DFT results

freestanding (001)-oriented ZrO2 thin film 6 cation layers thick, cut from the ferroelectric orthorhombic Pca2_1 phase, polar c axis, Cl⁻ adsorption on the positive face and H⁺ adsorption on the negative face, 1 of each per 27 Å² surface cell / r2SCAN+rVV10 (remark: not checked against measurements; rough, as the bare film leaves this phase) / HCl adsorption energy per pair of charges placed on the faces, relative to the clean slab (negative if exothermic) -2.005 eV